Computed values

| formula | symmetry | case | method | remark | result | measured |
|---|---|---|---|---|---|---|
| orthorhombic Pd4Pt | Fmmm, no. 69 | - | r²SCAN | - | DOS within ~0.4 eV of E_F 1.655 states/eV per atom; highest phonon frequency at q = 0 for the cell used in the calculation 214.9 1/cm | - |
| tetragonal BeS2Zn | I-42d, no. 122 | - | GGA-PBEsol | - | lowest zone-center optical phonon frequency (negative if imaginary) 111.8 1/cm; average high-frequency dielectric constant 5.766; isotropically averaged refractive index n(λ → ∞) 2.401; Δn (n_e − n_o) -0.033 | - |
| Pt2SeS | Fmmm | -1.5% uniaxial strain along [100] | rev-vdW-DF2 | without LO-TO splitting | highest-frequency Γ mode without LO–TO splitting 385 1/cm | - |
| chalcopyrite CuAlSe2 | I-42d | - | HSE | - | calculated minimum direct band gap 2.286 eV | band gap 2.67 eV (chalcopyrite, 298 K) |